Calculated properties

With optB88-vdW//rev-vdW-DF2, we obtain for the dissociation of adsorbed Ni(CH2CHCH2)2 into adsorbed Ni(CH2CHCH2)(CH2CHCH) and H on the Ni-covered, Si-terminated NiSi2(111) surface (15.6 Ni nm⁻²) (A = 1.15 nm²) (remark: the same calculation in rev-vdW-DF2 missed its lab check on clean surfaces' barriers; the barrier may be too low, as DFT didn't follow the whole path) an apparent activation energy relative to the gas-phase reactant of -1.76 eV.
Calculations on the surface reaction Ru(acac)2(CO)2* -> Ru(acac)(CO)2* + acac* on the (0001) surface of Ru precovered with 7.5 O per nm² (1.59 nm² cell, acac: acetylacetonate) with rev-vdW-DF2 (remark: this method missed its lab check on clean surfaces' barriers; any barrier to entering the layer is left out; only an estimate, as no saddle converged) yield an apparent activation energy relative to the gas-phase reactant of -1.08 eV.